Simulation summary

At the r2SCAN on HSE06 geometries level, Be_C–N_C in cubic diamond (carbon) (charge 0, spin 1/2, about Cs symmetry, nucleus: C with 4 C at 1.53 to 1.55 Å, 2.41 Å from the atom with the most spin) shows a net spin on the atom (in its Voronoi cell) of 0.033 electrons.
According to HSE06, B on C's site next to Mg on Si's site in 4H-SiC (space group P63mc) (4H polytype, charge 0, spin 1/2, on the hexagonal site of Si and the quasi-cubic site of C, about C1 symmetry, nucleus: Si with 4 C at 1.86 to 1.89 Å, 1.86 Å from the atom with the most spin, the higher in isotropic coupling's size of 2 such) (remark: this charge is never the stable one) has a net spin on the atom (in its Voronoi cell) of 0.004 electrons, a net s spin on the atom (in its PAW sphere) of -0.003 electrons, a net p spin on the atom (in its PAW sphere) of -0.005 electrons and a net d spin on the atom (in its PAW sphere) of 0.010 electrons.
According to DD-PBE0 on HSE06 geometries, an Au_Ga center in GaAs (gallium monoarsenide) (charge +1, spin 3/2, about C3v symmetry, nucleus: Ga with 4 As at 2.45 to 2.46 Å, 4.03 Å from the atom with the most spin, mean of 6 alike) (remark: the ground state is unsure) has a net spin on the atom (in its Voronoi cell) of 0.017 electrons.
At the HSE06 level, Ag on Si's site in zinc-blende SiGe (space group F-43m) (an ordered alloy, charge -2, spin 1/2, about C1 symmetry, nucleus: Ge with 4 Si at 2.40 to 2.41 Å, 3.89 Å from the atom with the most spin) shows a net spin on the atom (in its Voronoi cell) of 0.032 electrons, a net s spin on the atom (in its PAW sphere) of 0.004 electrons, a net p spin on the atom (in its PAW sphere) of 0.016 electrons and a net d spin on the atom (in its PAW sphere) of 0.001 electrons.
At the HSE06 level, Al_Hf–Lu_Hf in monoclinic hafnium(IV) oxide (charge -1, spin 1/2, about C1 symmetry, nucleus: Hf with 7 O at 2.03 to 2.28 Å, 3.72 Å from the atom with the most spin) (remark: this charge is never the stable one) shows a net spin on the atom (in its Voronoi cell) of 0.000 electrons and a net d spin on the atom (in its PAW sphere) of -0.001 electrons.
According to DD-PBE0 on HSE06 geometries, Nb_Sn–Zn_Sn in rutile tin(IV) oxide (charge 0, spin 1/2, about Cs symmetry, nucleus: Sn with 6 O at 2.01 to 2.08 Å, 4.7 Å from the atom with the most spin) has a net spin on the atom (in its Voronoi cell) of 0.000 electrons.
According to HSE06, W_Hf–O_i in ordered Hf0.5Zr0.5O2 (space group Pc) (polar orthorhombic phase, Hf and Zr in alternate (001) planes, charge -2, spin 1, about C1 symmetry, nucleus: Hf with 7 O at 2.04 to 2.25 Å, 3.59 Å from the atom with the most spin) has a net spin on the atom (in its Voronoi cell) of 0.003 electrons and a net d spin on the atom (in its PAW sphere) of 0.002 electrons.
At the HSE06 level, Hf_Si–Mg_Si in low quartz (silicon(IV) oxide) (charge -1, spin 1/2, about C1 symmetry, nucleus: Si with 4 O at 1.61 to 1.65 Å, 4.15 Å from the atom with the most spin) (remark: HSE06, which gave the structure, may spread the hole too far) shows a net spin on the atom (in its Voronoi cell) of 0.000 electrons.
According to PBEsol on HSE06 geometries, an Al_Si center in ZrSiO4 (zirconium(IV) silicate) (space group I4_1/amd) (charge 0, spin 1/2, about Cs symmetry, nucleus: Al with 4 O at 1.70 to 1.82 Å, part of the defect, 1.82 Å from the atom with the most spin) (remark: a lower, rearranged state exists) has a net spin on the atom (in its Voronoi cell) of -0.005 electrons.
At the PBEsol on HSE06 geometries level, Hf_Zr–Mg_Zr in monoclinic zirconium(IV) oxide (charge -1, spin 1/2, about C1 symmetry, nucleus: Hf with 7 O at 2.05 to 2.23 Å, part of the defect, 2.23 Å from the atom with the most spin) (remark: this charge is never the stable one) shows a net spin on the atom (in its Voronoi cell) of -0.011 electrons.
According to HSE06, Ca on Al's site next to Si on Al's site in α-Al2O3 (space group R-3c) (charge +1, spin 1/2, about C1 symmetry, nucleus: Si with 6 O at 1.80 to 1.84 Å, part of the defect, 5.28 Å from the atom with the most spin) has a net spin on the atom (in its Voronoi cell) of 0.000 electrons.
According to r2SCAN on HSE06 geometries, a Co_Ge center in Ge (germanium) (at the measured lattice, charge 0, spin 1/2, about C3v symmetry, nucleus: Co with 4 Ge at 2.35 to 2.38 Å, part of the defect and with the most spin) (remark: may be spin-contaminated) has a net spin on the atom (in its Voronoi cell) of 1.671 electrons.
According to PBEsol on HSE06 geometries, a Co_Hf center in hafnon (hafnium(IV) silicate) (charge 0, spin 5/2, about Cs symmetry, nucleus: Si with 4 O at 1.58 to 1.66 Å, 3.3 Å from the atom with the most spin) has a net spin on the atom (in its Voronoi cell) of -0.002 electrons.
According to PBEsol on HSE06 geometries, Nb on Si's site in beta-Si3N4 (space group P63/m) (charge 0, spin 1/2, about Cs symmetry, nucleus: Si with 4 N at 1.69 to 1.77 Å, 2.97 Å from the atom with the most spin) has a net spin on the atom (in its Voronoi cell) of 0.012 electrons.
According to DD-PBE0 on HSE06 geometries, Si on Al's site next to a vacancy of N in wurtzite AlN (space group P63mc) (charge -3, spin 1/2, about Cs symmetry, nucleus: Si with 3 Al at 2.32 to 2.35 Å and 2 N at 2.65 to 2.66 Å, part of the defect and with the most spin) has a net spin on the atom (in its Voronoi cell) of 0.397 electrons.
According to PBEsol on HSE06 geometries, S_Si–Te_Si in Si (elemental silicon) (charge +1, spin 1/2, about Cs symmetry, nucleus: Si with 4 Si at 2.35 to 2.37 Å, 5.87 Å from the atom with the most spin, mean of 2 alike) (remark: probably depends on the cell's size; sensitive to the k-mesh) has a net spin on the atom (in its Voronoi cell) of 0.007 electrons.
According to PBEsol on HSE06 geometries, Al_Si–Al_Si in Si2N2O (disilicon dinitride oxide) (space group Cmc2_1) (charge 0, spin 1, about C1 symmetry, nucleus: Si with 1 O at 1.61 Å and 3 N at 1.67 to 1.77 Å, 3.38 Å from the atom with the most spin) has a net spin on the atom (in its Voronoi cell) of -0.004 electrons.
According to PBEsol on HSE06 geometries, Al_Y–Hf_Y in cubic yttrium sesquioxide (space group Ia-3) (charge 0, spin 1/2, on the Y site with 6 O at a mean 2.28 Å and the Y site with 6 O at a mean 2.28 Å, about C1 symmetry, nucleus: Y with 6 O at 2.24 to 2.38 Å, 3.79 Å from the atom with the most spin) has a net spin on the atom (in its Voronoi cell) of 0.102 electrons.
According to r2SCAN on HSE06 geometries, O_P–S_P in GaP (gallium monophosphide) (charge +1, spin 1/2, about Cs symmetry, nucleus: P with 4 Ga at 2.36 to 2.37 Å, 9.81 Å from the atom with the most spin) (remark: this charge is never the stable one) has a net spin on the atom (in its Voronoi cell) of 0.004 electrons.
At the HSE06 level, Ca_Ga–In_Ga in GaN (gallium mononitride) (charge +1, spin 1, about Cs symmetry, nucleus: Ga with 4 N at 1.93 to 1.95 Å, 4.67 Å from the atom with the most spin, mean of 2 alike) shows a net spin on the atom (in its Voronoi cell) of 0.004 electrons, a net p spin on the atom (in its PAW sphere) of 0.004 electrons and a net d spin on the atom (in its PAW sphere) of 0.002 electrons.
At the HSE06 level, Zr_La–Vac_O in hexagonal lanthanum sesquioxide (charge 0, spin 1/2, on the O site with 4 La at a mean 2.39 Å, about Cs symmetry, nucleus: La with 7 O at 2.36 to 2.69 Å, 3.99 Å from the atom with the most spin, mean of 2 alike) (remark: this charge is never the stable one) shows a net spin on the atom (in its Voronoi cell) of 0.005 electrons, a net d spin on the atom (in its PAW sphere) of 0.003 electrons and a net f spin on the atom (in its PAW sphere) of 0.001 electrons.
At the PBEsol on HSE06 geometries level, P on In's site next to P on In's site in zinc-blende InP (space group F-43m) (charge -1, spin 1/2, about C1 symmetry, nucleus: P with 3 In at 2.54 to 2.56 Å and 1 P at 2.70 Å, 2.7 Å from the atom with the most spin) (remark: this charge is never the stable one) shows a net spin on the atom (in its Voronoi cell) of 0.157 electrons.